First-principles data

hydroxylated (101) face of α-cristobalite SiO2 with 4.9 OH nm⁻² present as single silanols, band of the C-H stretch of CH3 bonded to N (the lower in wavenumber of 2 such; 4 modes per cell) at the reacting site after the step O-SiMe3* + Sn(NMe2)4 → O-Sn(NMe2)3* + SiMe3(NMe2) (earlier: SiMe3(NMe2) binds at O-H and loses NMe2 as HNMe2), supercell cross-section 1.6 nm² by PBEsol (remark: not checked against measurements; the product may have lower forms; rough, from few k-points) => I_IR per cell (in-plane, x + y) 270 km/mol